Crystal	Symmetry	System	Theory	Result
inverse perovskite Sc₃AlC	-	-	DFT (PBEsol)	mean linear thermal expansion coefficient at 300 K (full QHA, PBEsol) 7.7 ppm/K; magnitude ratio of negative to positive mode contributions to the CTE at 300 K (PBEsol) 0.0 %; PBEsol-calculated average linear TEC mismatch with a 8 × 10⁻⁶ K⁻¹ target in the range 300–1000 K 0.5 ppm/K
Nb₃Co₃Ni₁₇P₆	R3m	pair: Co Ni	a learned potential	lowest two-atom swap energy from a machine-learned potential (MLIP-relaxed cells, no DFT relaxation) -0.06 eV; machine-learned potential energy difference, lowest competing ordering minus the given structure, in cells relaxed by that potential and not by DFT (smallest cells, or any size if clearly below that structure) -2 meV/atom
K₄Ge(P₂S₆)₂	C2/c	-	r²SCAN+rVV10	εs 6.9
Ta₂SiTe₂	P6₃/mmc	-	a learned potential, on a structure that the potential relaxed and DFT didn't	MLIP-relaxed volume (no DFT relaxation) 21.93 A^3/atom; MLIP formation energy (MLIP-relaxed structure, no DFT relaxation) -0.283 eV atom⁻¹; MLP-predicted formation energy with respect to competing phases for a structure relaxed by the MLP only, without DFT 258 meV/atom
BaLa₂MgO₅	Immm	-	a calculation of effective masses (r²SCAN on HSE06's structure, without spin-orbit coupling)	energy separation between the VBM and the opposite-spin valence band edge 0.00 eV
Zr₅FeSn₂	I4/mcm	-	r²SCAN+rVV10	crystallographic density Dx 7.34 g cm⁻³; energy above the convex hull of competing phases 32 meV/atom; energy of cohesion 5.67 eV atom⁻¹; Fermi-level density of states 0.74 per eV per atom
CsBr₂Cl	Pmn2₁	-	r2SCAN meta-GGA	r2SCAN-calculated ε_inf 3.28
CsCd₂AsI₂	P-4m2	-	HSE06 hybrid DFT	calculated bandgap energy 1.98 eV
KSn₂As₂	C2/m	-	r2SCAN meta-GGA	E_f -0.36 eV atom⁻¹
Ba₄SnS₄F₄	I-42m	-	an optimally tuned hybrid with spin-orbit coupling	calculated bandgap energy 4.76 eV
Li4AgCl5	R-3m	-	r2SCAN meta-GGA	r2SCAN-calculated ε_inf 3.14
SrMg₄Sn₄	P4/mmm	element: Sr	a learned potential, harmonic, on a structure that the potential relaxed and DFT didn't	wavenumber of the lowest-lying q = 0 optical phonon computed with an ML potential (negative for an unstable mode) 48 cm-1; ω_max(Γ) (MLIP, no LO-TO splitting) 229 cm-1; minimum phonon frequency over cell-doubling q-points with a machine-learned interatomic potential (negative values denote imaginary frequencies) 22 cm-1; largest imaginary phonon frequency from a machine-learning potential (given as negative, 0 if none) 0 cm-1; highest phonon frequency from a machine-learned interatomic potential 266 cm-1; mean phonon frequency ⟨ω⟩ (MLIP) 126 cm-1